Computed values

Within DD-PBE0 on HSE06 geometries, the B–Cd complex (B_{Ga}–Cd_{Ga}) in GaN (gallium(III) nitride) (charge 0, spin 1/2, about C1 symmetry, nucleus: Ga with 4 N at 1.91 to 2.04 Å, 2.04 Å from the atom with the most spin) (remark: the isotropic part lacks core polarization) is found to have a ⁶⁹Ga isotropic hyperfine coupling of -74.1 MHz and an axial hyperfine coupling constant b of ⁶⁹Ga (with A∥ = a + 2b) of -1.61 MHz.
Within PBEsol on HSE06 geometries, Ca on Ga's site next to Sn on Ga's site in β-Ga2O3 (C2/m) (charge +1, spin 1/2, on the Ga site with 6 O at a mean 2.00 Å and the Ga site with 6 O at a mean 2.00 Å, about C1 symmetry, nucleus: Ga with 4 O at 1.81 to 1.90 Å, 1.9 Å from the atom with the most spin) (remark: the isotropic part lacks core polarization) is found to have a ⁶⁹Ga isotropic hyperfine coupling of -54.0 MHz and an axial hyperfine coupling constant b of ⁶⁹Ga (with A∥ = a + 2b) of 1.58 MHz.
The Be–vacancy complex (Be_{Ga}–V_{As}) in GaAs (gallium(III) arsenide) (charge +1, spin 1/2, about Cs symmetry, nucleus: Ga with 4 As at 2.45 to 2.47 Å, 4.04 Å from the atom with the most spin) was studied in DD-PBE0 on HSE06 geometries (remark: this charge is never the stable one; the isotropic part lacks core polarization), where its ⁶⁹Ga isotropic hyperfine coupling equals 60.9 MHz and its axial hyperfine coupling constant b of ⁶⁹Ga (with A∥ = a + 2b) equals 4.55 MHz.
Within PBEsol on HSE06 geometries, Ir on Ga's site in InGaZnO4 (P2/m) (Ga and Zn ordered in rows, charge 0, spin 1, about Cs symmetry, nucleus: Ga with 5 O at 1.86 to 2.21 Å, 3.39 Å from the atom with the most spin, mean of 2 alike) (remark: the isotropic part lacks core polarization) is found to have a ⁶⁹Ga isotropic hyperfine coupling of 69.9 MHz and an axial hyperfine coupling constant b of ⁶⁹Ga (with A∥ = a + 2b) of 2.91 MHz.
The Ga–vacancy complex (Ga_{Ge}–V_{O}) in rutile germanium oxide (charge 0, spin 1/2, about Cs symmetry, nucleus: Ga with 5 O at 1.86 to 1.95 Å, part of the defect, 2.95 Å from the atom with the most spin) was studied in PBEsol on HSE06 geometries (remark: this charge is never the stable one; the isotropic part lacks core polarization), where its ⁶⁹Ga isotropic hyperfine coupling equals 195 MHz and its axial hyperfine coupling constant b of ⁶⁹Ga (with A∥ = a + 2b) equals 9.04 MHz.
Within r²SCAN on HSE06 geometries, the N–vacancy complex (N_{P}–V_{Ga}) in GaP (gallium(III) phosphide) (charge -1, spin 1, about C3v symmetry, nucleus: Ga with 4 P at 2.36 to 2.39 Å, 2.36 Å from the atom with the most spin, mean of 6 alike) (remark: the isotropic part lacks core polarization; in a test radical the isotropic part was over 25% off the all-electron value) is found to have a ⁶⁹Ga isotropic hyperfine coupling of -7.14 MHz and an axial hyperfine coupling constant b of ⁶⁹Ga (with A∥ = a + 2b) of 2.97 MHz.
Ga on Al's site next to Mg on Al's site in θ-Al2O3 (C2/m) (charge +1, spin 1, on the Al site with 4 O at a mean 1.77 Å and the Al site with 6 O at a mean 1.93 Å, about C1 symmetry, nucleus: Ga with 4 O at 1.81 to 1.85 Å, part of the defect, 4.24 Å from the atom with the most spin) was studied in r²SCAN on HSE06 geometries (remark: the isotropic part lacks core polarization; in a test radical the isotropic part was over 25% off the all-electron value), where its ⁶⁹Ga isotropic hyperfine coupling equals -3.97 MHz and its axial hyperfine coupling constant b of ⁶⁹Ga (with A∥ = a + 2b) equals 0.14 MHz.
The As–Ga complex (As_{Si}–Ga_{Si}) in alpha-quartz silicon dioxide (charge +1, spin 1/2, about C1 symmetry, nucleus: Ga with 4 O at 1.75 to 1.94 Å, part of the defect, 1.94 Å from the atom with the most spin) was studied in r²SCAN on HSE06 geometries (remark: HSE06, which gave the structure, may spread the hole too far; the isotropic part lacks core polarization; in a test radical the isotropic part was over 25% off the all-electron value), where its ⁶⁹Ga isotropic hyperfine coupling equals -66.7 MHz and its axial hyperfine coupling constant b of ⁶⁹Ga (with A∥ = a + 2b) equals -1.31 MHz.